DFT results

Formula	Symmetry	Case	Method	Remark	Result
NaCuSe	P4/nmm, no. 129	uniaxial strain ∥ [110]: +1%	DFT-LDA	without LO-TO splitting	top optical phonon 207 cm⁻¹
YNi4B4	P42/nmc, no. 137	-	GGA-PBE	-	largest spin moment on one atom 0.000 μB
WSSe	P-6m2, no. 187	+2% equibiaxial strain in (0001)	PBE+D3(BJ)	-	mean electron mass 0.41 electron masses
B2 LaHg	-	-	GGA-PBEsol	-	bulk modulus 58 GPa